Calculations on the reaction B(CH3)3(g) → B(CH3)2* + CH3* (dissociative adsorption; B(CH3)2 goes to the C atom and CH3 to the Si atom) at an atom of a step's edge and a top atom bonded to it (bare Si and bare C) on otherwise hydrogen-covered (000-1) face of 4H-SiC with bilayer steps (2.62 nm² cell) with r²SCAN+rVV10 yield a formed B-C bond length in the final state (FS) of 1.57 Å and a formed C-Si bond length in the final state (FS) of 1.89 Å.